Simulation summary

[HSE06@PBE] NaLiNb2O6 [R3, rhombohedral], +0.75% [0001]/[1-100] shear strain: theoretical lowest direct band-gap energy E_dir = 5.128 eV
[PBE] ScCu2InO4 [C2/m, monoclinic], biaxially strained by -3% in the (001) plane, cell otherwise fixed: conduction-band effective mass = 0.50 m_0
[PBEsol] BaSrAsCl [P4/mmm, tetragonal]: volume = 31.6 A^3/atom
[PBEsol] GeSi13 [Cm, monoclinic]: direction-averaged hole mass mh (harmonic mean) = 0.209 m_0
[PBE] Au2GaAlO4 [P-3m1, trigonal], lattice fixed to that of In2GaAlO4: average nearest-neighbor distance ⟨dNN⟩ = 2.071 Å, average distance from the Au site to its 2 nearest neighbors = 2.261 Å
[r2SCAN] Ba2CoMoO6 [Fm-3m, cubic], -2% biaxial strain parallel to (001) (remark: doubtful: the cells may differ in a second way, such as a distortion that only some of them made, so their differences needn't come from the stated change): volumetric mass density = 6.677 g/cm^3, average nearest-neighbor distance ⟨dNN⟩ = 2.111 Å, distance from molybdenum to the closest atom in its first coordination shell = 1.923 Å, maximum first-shell bond length around molybdenum = 1.939 Å, strain perpendicular to the (001) plane = 4.079 %
[PBEsol] TiTaRuCo5 [Pmm2, orthorhombic], +2% biaxial strain parallel to (100) (remark: doubtful: it relaxed to a cell whose proportions differ from the given one's by over 8%): DOS near EF (about ±0.2 eV) = 1.169 states/eV per atom, energy relative to the unstrained structure = 9.978 meV per atom, average in-plane stress (tensile positive) = 6.775 GPa
[PBEsol+U] Cu2InGaO4 [P-3m1, trigonal], uniaxial strain ε = +2.4% along [1-100]: energy relative to the unstrained structure = 2.868 meV per atom, uniaxial stress (tension positive) = 3.052 GPa
[MACE-MPA-0 (machine-learned potential)] Sn2SeTe [P-6m2]: volume = 30.5 A^3/atom
[LDA] Sn2PbSi5 [Cmm2, orthorhombic], -1% biaxial strain parallel to (001): DOS near EF (about ±0.2 eV) = 0.073 states/eV per atom
[r2SCAN] BaHgPb [C2/m], +3% biaxial strain in the (001) plane (remark: doubtful): DOS near EF (about ±0.2 eV) = 0.216 states/eV per atom
[RPBE] InSc2BN4 [Cm], -1.5% biaxial strain in the (010) plane (remark: doubtful: it relaxed to a cell whose proportions differ from the given one's by over 8%): volume = 14.8 A^3/atom
[PBE] ordered NaCl0.5Br0.5 [R-3m, rhombohedral]: min. optical phonon freq. at Γ (imag. as negative) = 86.28 cm⁻¹, average high-frequency dielectric constant = 2.669, orientationally averaged refractive index in the long-wavelength limit = 1.634, ne − no = -0.006
[PBEsol] Zr2CN [P4/mmm], on the lattice of Nb2CN: DOS near EF (about ±0.2 eV) = 0.229 states/eV per atom
[GW (G0W0@PBE)] InI [Cmcm]: theoretical band gap = 1.52 eV
[GFN1-xTB (tight binding)] PbGe5C2 [P3m1, trigonal], at 1 GPa: volume = 18.8 A^3/atom